amorphous indium gallium zinc oxide with an atomic ratio of In:Ga:Zn = 2:1:3, Ga atom (neighbours O at 1.82, 1.82, 1.87 and 1.91 Å; nearest metal Ga at 2.89 Å; 2.25 Å from the defect) at interstitial H (charge +1; as a hydroxyl; nearest metals Ga at 2.2 Å, Zn at 2.4 Å, Zn at 2.6 Å, Ga at 2.9 Å and In at 2.9 Å) by HSE06 on r2SCAN geometries (remark: such values missed their lab check; a learned potential made the glass) -> quadrupole coupling C_Q of ⁷¹Ga -21.2 MHz, field-gradient asymmetry η 0.24
ordered Hf0.5Zr0.5O2 (Pc, No. 7), defect pair of F replacing O and Sc replacing Hf, polar orthorhombic phase, Hf and Zr in alternate (001) planes, charge +1, spin 1/2, on the O site with 2 Hf and 1 Zr at a mean 2.11 Å, about C1 symmetry, nucleus: O with 2 Zr at 2.03 to 2.27 Å and 1 Hf at 2.12 Å, 2.56 Å from the atom with the most spin by r2SCAN on HSE06 geometries (remark: a lower, rearranged state exists; in a test radical the isotropic part was over 25% off the all-electron value) -> isotropic ¹⁷O hyperfine coupling a -20.3 MHz, axial ¹⁷O hyperfine coupling b (A∥ = a + 2b) -20.8 MHz
Cl-covered monoclinic HfO2(-111), 9.2 Cl atoms/nm², reaction Hf(OH)2* + 2 Cl* → Hf vacancy + HfCl2(OH)2(g) at a top Hf atom (originally bonded to 4 O and 3 Cl), surface unit cell of 1.31 nm² by HSE06-D3(BJ)//r2SCAN+rVV10 (remark: not checked against measurements; a state may be metastable; includes the strain of a crowded layer; may include a rearrangement of the surface) -> desorption energy of the etch product 3.49 eV
zinc-blende ZnS (F-43m, No. 216), Pd interstitial, ground-state configuration along the migration path by HSE06 (remark: not checked against measurements) -> isotropic principal value of the elastic dipole (positive if it expands the crystal) (charge 0) 4.9 eV
the reaction SiH3Cl* → SiH3* + Cl* on Si-terminated PtSi(011) (axes b < a < c) precovered with 6.3 Cl per nm², 1.58 nm² cell by optB88-vdW//rev-vdW-DF2 (remark: the same calculation in rev-vdW-DF2 missed its lab check on clean surfaces' barriers; the surface itself rearranges) -> activation barrier from the adsorbed reactant 1.94 eV, energy of the transition state relative to the gas-phase reactant 1.57 eV, energy of the transition state less that on the clean surface, both relative to the gas 1.46 eV
a shorted capacitor of wurtzite Ga0.67Sc0.33N (0001) between W-ended WN(0001) electrodes, 8 cation planes thick, ordered alloy with zigzag chains of the rarer cation, NiAs-type WN strained to fit the film, single domain, planes counted from the interface that the polarization points away from by r2SCAN+rVV10 (remark: not checked against measurements; an interface reacted) -> density of states at the Fermi level in cation plane 1 0.11 per eV per cation, density of states at the Fermi level in cation plane 2 0.018 per eV per cation, density of states at the Fermi level in cation plane 3 0.0026 per eV per cation, density of states at the Fermi level in cation plane 4 0.00047 per eV per cation, density of states at the Fermi level in cation plane 5 0.00029 per eV per cation, density of states at the Fermi level in cation plane 6 0.0022 per eV per cation
bare Ni(111) surface, ordered monolayer of the phosphonic acid C10H6F17O3P (R-PO(OH)2 → RPO3H* + ½ H2, R = 1H,1H,2H,2H-perfluorodecyl), Γ = 2.4 molecules nm⁻², 1/cell by BEEF-vdW on rev-vdW-DF2 geometries (remark: not checked against measurements) -> reaction energy per molecule (from the uncoated surface and the gas, negative if favourable) -1.82 eV, work function of the uncoated surface 5.28 eV
perovskite BaTiO3 with 1 Sc for Ti and 1 interstitial H in 8 formula units, lowest arrangement found, stress-free, space group P1, pseudocubic axes a ≤ b ≤ c by LDA (remark: the same calculation in r2SCAN+rVV10 missed its lab check; the cell is polar, so this may be a frozen ferroelectric's response) -> soft-mode frequency along a 82 cm-1, soft-mode frequency along b 146 cm-1, soft-mode frequency along c 169 cm-1, soft-mode share of the ionic permittivity along a 0.61, soft-mode share of the ionic permittivity along b 0.22, soft-mode share of the ionic permittivity along c 0.15
alpha-aluminum(III) oxide (R-3c, No. 167), defect pair of C replacing O and Cl replacing O, charge 0, spin 1/2, about C1 symmetry, nucleus: Al with 5 O at 1.78 to 2.03 Å and 1 Cl at 2.28 Å, 4.86 Å from the atom with the most spin by r2SCAN on HSE06 geometries (remark: the isotropic part lacks core polarization) -> isotropic ²⁷Al hyperfine coupling a 22.1 MHz, axial ²⁷Al hyperfine coupling b (A∥ = a + 2b) 2.22 MHz
interface-adjacent H interstitial at the coherent Al0.5Ga0.5N/GaN(0001) heterointerface, in the GaN layer, 2.7 Å from its Ga-polar (0001) boundary with Al0.5Ga0.5N (interface 1), +1 state bonded to 1 N, -1 state to 3 Ga by HISS (remark: one site in one model; one charge is only metastable; its depth differs with its charge; the same calculation in HSE06 missed its lab check) -> transition level above valence band of GaN (+1/0) 4.34 eV
amorphous In-Ga oxide (In:Ga = 1:5), O atom (bonded to 3 Ga; 3.81 Å from the defect) at an O vacancy (charge +2; the missing O was bonded to 2 In and 2 Ga; nearest metals Ga at 1.7 Å, Ga at 2.2 Å, In at 2.5 Å, In at 2.9 Å and Ga at 3.1 Å) by LAK on r2SCAN geometries (remark: such values missed their lab check; a learned potential made the glass; includes a lasting rearrangement of the glass) -> quadrupole coupling C_Q of ¹⁷O 4.80 MHz
diffusion of the pair of substitutional As and a vacancy on Si sites along the (011) twin boundary in MnP-type NiSi by r²SCAN (remark: not checked against measurements) -> migration barrier (along [100]) 1.44 eV, migration barrier (along [01-1]) 1.44 eV, migration barrier in the easiest direction minus the bulk's -0.05 eV, migration barrier in the easiest direction minus the bulk's, plus the segregation energy -0.30 eV
interstitial Cu at the (11-21) twin boundary in WC-type TaN, most stable interstitial site, one solute atom per 0.66 nm² by r²SCAN (remark: not checked against measurements) -> segregation energy from an interstitial site in bulk TaN (negative if bound) -3.64 eV
cubic yttrium sesquioxide, defect pair of Ca replacing Y and Si replacing Y, charge +1, C1 symmetry, local vibrational mode: the 2nd highest of 4, mainly a stretch of O-Si by r²SCAN -> share of the mode's kinetic energy (on an O 1.68 Å from the defect's Si) 0.42, share of the mode's kinetic energy (on the defect's Si) 0.39, share of the mode's kinetic energy (on an O 1.67 Å from the defect's Si) 0.07, share of the mode's kinetic energy (on an O 1.69 Å from the defect's Si) 0.06, angle of the motion from a ⟨110⟩ direction (for the defect's Si) 21 degrees
clean Co(0001) surface, C atom (bonded to H, 2 C and Mo; C-C 1.45 to 1.46 Å, C-Mo 2.23 Å) of intact adsorbed Mo(C6H6)2, θ = 1.19 nm⁻² by r2SCAN ΔSCF on r2SCAN+rVV10 geometries (remark: not checked against measurements; partly dissociated, with a bond stretched by over 18%) -> core-level C 1s binding-energy shift (relative to C bonded to H, 2 C and Mo in gaseous Mo(C6H6)2, after adding the adsorbate-free surface's work function) -1.18 eV, initial-state part of the C 1s shift (relative to C bonded to H, 2 C and Mo in gaseous Mo(C6H6)2, after adding the adsorbate-free surface's work function) 1.15 eV, final-state (screening) part of the C 1s shift (relative to C bonded to H, 2 C and Mo in gaseous Mo(C6H6)2, after adding the adsorbate-free surface's work function) -2.33 eV
clean InAs(110), reaction AsH2C(CH3)3(g) → AsHC(CH3)3* + H* (dissociative adsorption; AsHC(CH3)3 goes to the In atom and H to the As atom) at two bonded surface atoms (bare In and bare As), 1.57 nm² cell by RPBE//r2SCAN+rVV10 (remark: not checked against measurements) -> adsorption energy before reaction (negative if bound) -0.05 eV, reaction energy (from the separated reactants to the product) 0.06 eV